First-principles data

When an In atom (bonded to 5 O; 3.39 Å from the defect) at an O vacancy (charge 0; the missing O was bonded to 1 In, 1 Ga and 2 Zn; nearest metals Ga at 1.8 Å, Zn at 1.9 Å, Zn at 2.4 Å, In at 2.5 Å and In at 3.4 Å) in In-Ga-Zn oxide (amorphous, 3:1:2 metal atomic ratio) is calculated with HSE06 on r2SCAN geometries (remark: such values missed their lab check, which had only other elements; a learned potential made the glass), the ¹¹⁵In NQCC (C_Q) is 209 MHz.
When the etch step (*Si)2Ge(OH)2 + H2O(g) + H2O(g) → (*Si)Ge(OH)3 + *SiH + H2O(g) (H2O breaking the Ge-Si back bond, with a second H2O as the proton's relay; once the site has reacted with 1 H2O) on hydrogen-passivated Si0.5Ge0.5(100)-2×1 surface with a single H bonded to every dimer atom (at the Ge that starts bonded to O at 1.79, O at 1.81, Si at 2.40 and Si at 2.41 Å, whose 2.40 Å bond breaks, 1.22 nm² cell) is calculated with HSE06-D3(BJ)//r2SCAN+rVV10 (remark: not checked against measurements; one random arrangement of the alloy), the co-adsorption energy of the two reactant molecules (negative if bound) is -1.04 eV, the energy of reaction for infinitely separated reactants and products is 0.17 eV, the energy of the separated products relative to the separated reactants for the best site found is 0.09 eV, the energy of reaction from infinitely separated reactants to surface-bound products prior to desorption is -0.27 eV and the desorption energy E_des of the volatile product is 0.44 eV.
We ran DLPNO-CCSD(T)/CBS//B3LYP-D4 plus ωB97M-V/SMD solvation on the aqueous cleavage of the Si-H bond of SiH(SiH3)2-H (a cluster model of silicon) by HF (3 further explicit waters, etchant at 1 mol/L, associative path) (remark: this method missed its lab check; in ωB97M-V/SMD it lies below a neighboring minimum, so is no barrier from that side) and found that its ΔG_TS2 (Si-H breaking + H transfer, T = 25 °C, relative to the free reactants) is 94.1 kJ mol⁻¹.
We ran TASK on an O-vacancy complex with 2 N in place of 2 neighboring O, near the interface between amorphous HfO2 and the amorphous In2O3 beneath it (0.0 Å into the amorphous HfO2 from interface 1) (remark: one site in one model; shallow levels aren't counted; the defect moves or rebonds away from this site; includes a wider rearrangement of the stack) and found that its equilibrium charge state for EF = E_VBM of a-In2O3 is 4 e and its equilibrium charge state at EF = EC in a-In2O3 is 0.00 e.
When Ti on Si's site in β-Si3N4 [P63/m] (net spin 1 μB at charge -1 and 2 μB at charge -2) is calculated with DD-r2SCAN (remark: such barriers missed their lab check, and real ones can be far lower), the Eb,n (classical, CC diagram, q = -1 before capture) is 0.02 eV and the Marcus barrier for electron capture in charge state -1 is 0.02 eV.
We ran GGA-PBEsol on the band of the symmetric N-H stretch of NH2 bonded to Hf and Si (one mode per cell) at the reacting site after the step N-H* + HfCl4 → N-HfCl3* + HCl on α-cristobalite SiO2(101) slab bearing 4.9 NH2 per square nanometer of surface (1.6 nm² cell) (remark: not checked against measurements; one of several forms of this termination; the product may have lower forms) and found that its infrared intensity per cell for polarization perpendicular to the surface is 0.6 km/mol.
When interstitial O in amorphous In-Ga oxide (In:Ga = 1:1) (at a site where it rests at charge 0 as a peroxide ion, with O bonded to In at 2.24 Å, In at 2.39 Å, In at 2.63 Å, and O bonded to In at 2.13 Å, In at 2.17 Å, Ga at 2.34 Å, Fermi level at the conduction band minimum, against ½O2) is calculated with HISS (remark: a learned potential made the glass; not checked against measurements, and a related check on crystals missed; one site in one model), the formation energy in charge state 0 is 0.95 eV and the formation energy in charge state -2 is -1.97 eV.
We ran r²SCAN on tetragonal (P42/nmc) ZrO2 with Sn on 3.12% of the cation sites and uncompensated vacancies on 3.12% of the O sites (stress-free, one quasi-random Zr31SnO62 cell) (remark: not checked against measurements) and found that its smallest pseudocubic lattice constant is 5.096 Å, its intermediate pseudo-cubic cell parameter is 5.097 Å and its largest pseudocubic lattice parameter is 5.229 Å.
We ran PBE0-D3(BJ)//ωB97X-D3(BJ) on gaseous MnCl(CO)4 (name: tetracarbonylchloromanganese) (remark: not checked against measurements) and found that its adiabatic ionization energy (AIE) is 7.84 eV, its vertical EA is 2.07 eV, its adiabatic EA is 2.42 eV and its vertical detachment energy of the anion is 2.69 eV.
We ran r²SCAN on the 14 O atoms (those within 4 Å of the defect) at an O vacancy (charge 0; the missing O was bonded to 4 Zn; nearest metals Zn at 1.7 Å, Zn at 1.8 Å, Zn at 2.0 Å, Zn at 2.1 Å and Zn at 2.8 Å) in In-Ga-Zn oxide (amorphous, 1:1:4 metal atomic ratio) (remark: not checked against measurements; a learned potential made the glass) and found that its mean initial-state O 1s core-level shift (CLS) in binding energy vs. the same atoms without the defect is 0.02 eV.
We ran detailed balance with unit sticking on optB88-vdW//rev-vdW-DF2 on N(CH3)3 on the Al/Rh-terminated (110) surface of RhAl (remark: the same calculation in rev-vdW-DF2 missed its lab check on binding energies) and found that its log10(k_des/s⁻¹) at 200 °C is 5.7, its log10(k_des/s⁻¹) at 300 °C is 7.6 and its log10(k_des/s⁻¹) at 400 °C is 8.8.
When an O atom (bonded to 2 Ga and 1 Zn; 2.46 Å from the defect) at an O vacancy holding two H (charge 0; as two H on metals; the missing O was bonded to 3 Ga; nearest metals Ga at 1.6 Å, Ga at 2.2 Å, Ga at 3.1 Å, Zn at 3.2 Å and Ga at 3.3 Å) in amorphous Ga-Zn mixed oxide with a molar Ga-to-Zn ratio of 2:1 is calculated with LAK on r2SCAN geometries (remark: such values missed their lab check; a learned potential made the glass), the ¹⁷O QCC (C_Q) is -5.19 MHz.